When Ta9Nb2 (C2/m) is calculated with DFT-r2SCAN, the free-carrier plasma energy without interband screening is 7.50 eV, the smallest eigenvalue of the unscreened plasma frequency tensor is 7.32 eV, the lowest plasmon energy is 22.39 eV, the plasmonic quality factor −ε1/ε2 at 633 nm is 0.54, the opaque-surface solar absorptance α_sol is 32 % and the luminous transmittance of a 10 nm thick film is 42 %.